Simulation summary

AlN (space group Fm-3m, cubic) / r2SCAN / theoretical density 4.14 g cm⁻³ / energy relative to competing phases 169 meV atom⁻¹ / atomisation energy per atom 5.65 eV/atom [experiment: AlN (P63mc): cohesive energy = 5.76 eV per atom (heats of formation); AlN (phase not stated): density = 3.26 g/cm³ (298 K, hexagonal)]
Pb2YSbO6 (space group C2/c) / HSE06 / E_f -1.9 eV/atom
BaCrTeO6 (space group C2, monoclinic), start: r²SCAN / spin-polarised G0W0 from r2SCAN / r²SCAN-based G₀W₀ offset of the lowest unoccupied d level above the conduction band edge 0.00 eV
Li2HgGeO4 (space group Pmn21, orthorhombic) / HSE06 / calculated band-gap energy 2.9 eV
CuZnMoO5 (space group C2/m, monoclinic) / r2SCAN+U (remark: with a line 100% as strong at 777 cm⁻¹) / strongest IR peak wavenumber 888 cm-1
La3Sb2O (space group Pnma, orthorhombic) / r2SCAN+rVV10 / volume 30 Å3/atom
CoNi2B (space group Pnma, orthorhombic) / r2SCAN+DMFT at 600 K with a fixed double counting, paramagnetic, with an assumed rate for phonons / ρ(T = 600 K) calculated within DMFT 77 μΩ·cm
Th5GeAs4 (space group Immm), (105) surface / r2SCAN / surface energy per unit area 0.9 J/m^2